r2SCAN meta-GGA run on amorphous In-Ga-Zn oxide (In:Ga:Zn = 5:1:3), O atom (bonded to 3 In and 1 Zn; 2.98 Å from the defect) at an O vacancy holding two H (charge 0; as two H on metals; the missing O was bonded to 2 In and 1 Zn; nearest metals In at 2.1 Å, In at 2.1 Å, Zn at 2.2 Å, In at 3.2 Å and Zn at 3.2 Å) (remark: not checked against measurements; a learned potential made the glass; with the core hole its sign may differ) finished: O 1s BE shift (initial state only) vs. mean O BE of the defect-free film = 0.52 eV, initial-state contribution to the O 1s binding energy shift, referenced to the same atom with no defect present = -0.53 eV
r2SCAN meta-GGA run on amorphous In-Ga-Zn oxide (In:Ga:Zn = 1:1:4), O atom (bonded to 1 In and 3 Zn; 2.70 Å from the defect) at an O vacancy holding one H (charge -1; as H on metal; the missing O was bonded to 1 Ga and 3 Zn; nearest metals Ga at 1.7 Å, Zn at 2.0 Å, Zn at 2.5 Å, Zn at 2.6 Å and Zn at 3.3 Å) (remark: not checked against measurements; a learned potential made the glass; it may ionize in a larger cell; metals trap two of the electrons, and in HSE06 such forms are almost never as stable as charge +1; includes a lasting rearrangement of the glass; without the cell's charged background, about 0.2 eV higher per unit of positive charge; with the core hole its sign may differ) finished: O 1s BE shift (initial state only) vs. mean O BE of the defect-free film = -0.10 eV, initial-state contribution to the O 1s binding energy shift, referenced to the same atom with no defect present = 0.31 eV
r2SCAN meta-GGA run on a-InGaZnO4 (cooling rate 270 K/ps), O atom (bonded to 1 In and 3 Zn; 3.60 Å from the defect) at interstitial H (charge -1; as H on metal; nearest metals Zn at 1.6 Å, Ga at 2.4 Å, Ga at 2.6 Å, Zn at 3.3 Å and Zn at 3.4 Å) (remark: not checked against measurements; a learned potential made the glass; usually not the lowest form at this charge; includes a lasting rearrangement of the glass; without the cell's charged background, about 0.2 eV higher per unit of positive charge; with the core hole its sign may differ) finished: O 1s BE shift (initial state only) vs. mean O BE of the defect-free film = -0.07 eV, initial-state contribution to the O 1s binding energy shift, referenced to the same atom with no defect present = -0.02 eV
r2SCAN meta-GGA run on non-crystalline In–Ga–Zn oxide with [In]:[Ga]:[Zn] = 3:1:2, O atom (bonded to 2 In and 2 Zn; 3.14 Å from the defect) at an O vacancy holding one H (charge +1; as H on metal; the missing O was bonded to 1 In, 1 Ga and 2 Zn; nearest metals Zn at 2.0 Å, Zn at 2.0 Å, In at 2.5 Å, Ga at 2.9 Å and Ga at 3.2 Å) (remark: not checked against measurements; a learned potential made the glass; without the cell's charged background, about 0.2 eV higher per unit of positive charge; with the core hole its sign may differ) finished: O 1s BE shift (initial state only) vs. mean O BE of the defect-free film = 0.15 eV, initial-state contribution to the O 1s binding energy shift, referenced to the same atom with no defect present = 0.07 eV
r2SCAN meta-GGA run on a-In-Zn-O (cation ratio In:Zn = 1:1), O atom (bonded to 3 In and 1 Zn; 3.32 Å from the defect) at an O vacancy holding one H (charge -1; as H on metal; the missing O was bonded to 2 In and 1 Zn; nearest metals In at 1.9 Å, Zn at 2.1 Å, In at 2.2 Å, In at 3.2 Å and Zn at 3.6 Å) (remark: not checked against measurements; a learned potential made the glass; the structure isn't a minimum in HSE06; it may ionize in a larger cell; metals trap two of the electrons, and in HSE06 such forms are almost never as stable as charge +1; without the cell's charged background, about 0.2 eV higher per unit of positive charge; with the core hole its sign may differ) finished: O 1s BE shift (initial state only) vs. mean O BE of the defect-free film = 0.47 eV, initial-state contribution to the O 1s binding energy shift, referenced to the same atom with no defect present = -0.12 eV
r2SCAN meta-GGA run on a-In-Ga-O (cation ratio In:Ga = 1:5), O atom (bonded to 3 Ga; 3.06 Å from the defect) at an O vacancy holding one H (charge -1; as H on metal; the missing O was bonded to 3 Ga; nearest metals Ga at 2.1 Å, Ga at 2.2 Å, Ga at 2.3 Å, Ga at 3.1 Å and Ga at 3.7 Å) (remark: not checked against measurements; a learned potential made the glass; metals trap two of the electrons, and in HSE06 such forms are almost never as stable as charge +1; includes a lasting rearrangement of the glass; without the cell's charged background, about 0.2 eV higher per unit of positive charge; with the core hole its sign may differ) finished: O 1s BE shift (initial state only) vs. mean O BE of the defect-free film = 0.00 eV, initial-state contribution to the O 1s binding energy shift, referenced to the same atom with no defect present = -0.20 eV
r2SCAN meta-GGA run on a-Ga2O3, O atom (bonded to 3 Ga; 3.30 Å from the defect) at an O vacancy (charge 0; the missing O was bonded to 3 Ga; nearest metals Ga at 1.4 Å, Ga at 1.6 Å, Ga at 2.1 Å, Ga at 3.0 Å and Ga at 3.4 Å) (remark: not checked against measurements; a learned potential made the glass; with the core hole its sign may differ) finished: O 1s BE shift (initial state only) vs. mean O BE of the defect-free film = 0.70 eV, initial-state contribution to the O 1s binding energy shift, referenced to the same atom with no defect present = 0.06 eV
r2SCAN meta-GGA run on non-crystalline In–Ga–Zn oxide with [In]:[Ga]:[Zn] = 1:3:2, O atom (of a hydroxyl; neighbours Zn at 1.97 Å (which has 4 O), In at 2.11 Å (6 O); H at 0.984 Å; 0.98 Å from the defect) at interstitial H (charge +1; as a hydroxyl; nearest metals Zn at 2.5 Å, In at 2.7 Å, Zn at 2.8 Å, Ga at 3.0 Å and Zn at 3.0 Å) (remark: not checked against measurements; a learned potential made the glass; without the cell's charged background, about 0.2 eV higher per unit of positive charge; with the core hole its sign may differ) finished: O 1s BE shift (initial state only) vs. mean O BE of the defect-free film = 0.50 eV, initial-state contribution to the O 1s binding energy shift, referenced to the same atom with no defect present = 1.46 eV
r2SCAN meta-GGA run on a-In-Zn-O (cation ratio In:Zn = 1:3), O atom (bonded to 4 Zn; 2.76 Å from the defect) at an O vacancy holding two H (charge 0; as two H on metals; the missing O was bonded to 1 In and 3 Zn; nearest metals Zn at 1.9 Å, Zn at 2.1 Å, Zn at 2.2 Å, In at 2.3 Å and Zn at 3.0 Å) (remark: not checked against measurements; a learned potential made the glass; with the core hole its sign may differ) finished: O 1s BE shift (initial state only) vs. mean O BE of the defect-free film = -0.45 eV, initial-state contribution to the O 1s binding energy shift, referenced to the same atom with no defect present = -0.09 eV
r2SCAN meta-GGA run on non-crystalline In–Ga–Zn oxide with [In]:[Ga]:[Zn] = 1:2:1, O atom (bonded to 2 In, 1 Ga and 1 Zn; to 2 In and 1 Ga without the defect; 3.93 Å from the defect) at an O vacancy holding two H (charge +2; as one H on metal and a hydroxyl; the missing O was bonded to 2 In, 1 Ga and 1 Zn; nearest metals Zn at 2.0 Å, Ga at 2.1 Å, In at 2.5 Å, In at 2.9 Å and Ga at 3.2 Å) (remark: not checked against measurements; a learned potential made the glass; without the cell's charged background, about 0.2 eV higher per unit of positive charge; with the core hole its sign may differ) finished: O 1s BE shift (initial state only) vs. mean O BE of the defect-free film = -0.26 eV, initial-state contribution to the O 1s binding energy shift, referenced to the same atom with no defect present = 0.02 eV
r2SCAN meta-GGA run on a-In2O3, O atom (bonded to 3 In; 2.47 Å from the defect) at interstitial H (charge -1; as H on metal; nearest metals In at 2.0 Å, In at 2.0 Å, In at 2.6 Å, In at 2.8 Å and In at 3.4 Å) (remark: not checked against measurements; a learned potential made the glass; usually not the lowest form at this charge; without the cell's charged background, about 0.2 eV higher per unit of positive charge; with the core hole its sign may differ) finished: O 1s BE shift (initial state only) vs. mean O BE of the defect-free film = 0.64 eV, initial-state contribution to the O 1s binding energy shift, referenced to the same atom with no defect present = -0.13 eV
r2SCAN meta-GGA run on a-In-Ga-O (cation ratio In:Ga = 3:1), O atom (bonded to 2 In and 1 Ga; 3.85 Å from the defect) at interstitial H (charge +1; as a hydroxyl; nearest metals In at 2.4 Å, Ga at 2.6 Å, In at 2.7 Å, In at 2.9 Å and Ga at 3.2 Å) (remark: not checked against measurements; a learned potential made the glass; without the cell's charged background, about 0.2 eV higher per unit of positive charge; with the core hole its sign may differ) finished: O 1s BE shift (initial state only) vs. mean O BE of the defect-free film = -0.23 eV, initial-state contribution to the O 1s binding energy shift, referenced to the same atom with no defect present = 0.10 eV
r2SCAN meta-GGA run on non-crystalline In–Ga–Zn oxide with [In]:[Ga]:[Zn] = 1:4:1, O atom (bonded to 1 In and 2 Ga; 2.78 Å from the defect) at an O vacancy (charge +2; the missing O was bonded to 1 In and 2 Ga; nearest metals In at 2.2 Å, Ga at 2.7 Å, Ga at 2.8 Å, In at 3.3 Å and Ga at 3.5 Å) (remark: not checked against measurements; a learned potential made the glass; without the cell's charged background, about 0.2 eV higher per unit of positive charge; with the core hole its sign may differ) finished: O 1s BE shift (initial state only) vs. mean O BE of the defect-free film = -0.21 eV, initial-state contribution to the O 1s binding energy shift, referenced to the same atom with no defect present = -0.44 eV
r2SCAN meta-GGA run on a-Ga-Zn-O (cation ratio Ga:Zn = 2:1), O atom (bonded to 2 Ga and 1 Zn; 3.96 Å from the defect) at interstitial H (charge -1; as a hydroxyl; nearest metals Ga at 2.4 Å, Zn at 2.4 Å, Ga at 2.7 Å, Ga at 2.9 Å and Ga at 2.9 Å) (remark: not checked against measurements; a learned potential made the glass; metals trap two of the electrons, and in HSE06 such forms are almost never as stable as charge +1; includes a lasting rearrangement of the glass; without the cell's charged background, about 0.2 eV higher per unit of positive charge; with the core hole its sign may differ) finished: O 1s BE shift (initial state only) vs. mean O BE of the defect-free film = -0.29 eV, initial-state contribution to the O 1s binding energy shift, referenced to the same atom with no defect present = 0.20 eV
r2SCAN meta-GGA run on a-In-Ga-O (cation ratio In:Ga = 1:1), O atom (bonded to 2 In and 1 Ga; 3.11 Å from the defect) at an O vacancy holding one H (charge -1; as H on metal; the missing O was bonded to 2 In and 1 Ga; nearest metals Ga at 1.7 Å, In at 2.3 Å, In at 2.4 Å, Ga at 3.1 Å and In at 3.2 Å) (remark: not checked against measurements; a learned potential made the glass; metals trap two of the electrons, and in HSE06 such forms are almost never as stable as charge +1; without the cell's charged background, about 0.2 eV higher per unit of positive charge; with the core hole its sign may differ) finished: O 1s BE shift (initial state only) vs. mean O BE of the defect-free film = 0.01 eV, initial-state contribution to the O 1s binding energy shift, referenced to the same atom with no defect present = 0.04 eV
r2SCAN meta-GGA run on amorphous In-Ga-Zn oxide (In:Ga:Zn = 4:1:1), O atom (bonded to 2 In, 1 Ga and 1 Zn; 2.61 Å from the defect) at an O vacancy holding two H (charge 0; as two H on metals; the missing O was bonded to 2 In, 1 Ga and 1 Zn; nearest metals Ga at 2.0 Å, In at 2.4 Å, Zn at 2.4 Å, In at 2.5 Å and In at 3.2 Å) (remark: not checked against measurements; a learned potential made the glass; with the core hole its sign may differ) finished: O 1s BE shift (initial state only) vs. mean O BE of the defect-free film = 0.62 eV, initial-state contribution to the O 1s binding energy shift, referenced to the same atom with no defect present = 0.06 eV